Computed values

## rhombohedral Tl2CaPbO6 (R3)
r²SCAN results
electron density of states mass: 0.20 m_e
effective density of conduction states at 300 K: 2.2e+18 per cm³
distance to the next conduction band: 3.53 eV
hole mass: 6.7 m_e
hole density of states mass: 13 m_e
effective density of valence states at 300 K: 1.1e+21 per cm³

## tetragonal PdIn4 (P4/mmm)
r²SCAN results
bulk modulus: 59 GPa

## monoclinic FeNiP6 (C2/m)
r²SCAN results
permittivity at 633 nm (ε1): 24
permittivity at 633 nm (ε2): 16

## tetragonal Sc6AgGa2 (P4_2/mnm)
r²SCAN results
volume: 21.1 Å³ per atom